First-principles data

elpasolite cesium silver indium chloride by HSE06@PBE → calculated band gap 2.24 eV